(0001) face of hexagonal-phase La₂O₃ after hydroxylation, with OH at an areal density of 10.0 nm⁻², surface O atom (bonded to 2 La, and to Hf of the adsorbate; 0.3 Å below the adsorbate-free surface's top heavy atom) beside the adsorbed product of the step O-H* + Hf(NMe2)4 → O-Hf(NMe2)3* + HNMe2, adsorbate coverage of 0.83 per nm²; r²SCAN+rVV10 (remark: one of several forms of this termination; the surface is metastable, as it has a lower form; the product may have lower forms); shortest O–La bond length: 2.37 Å; longest O-La bond distance: 2.40 Å; O–Hf(ads) bond length: 2.00 Å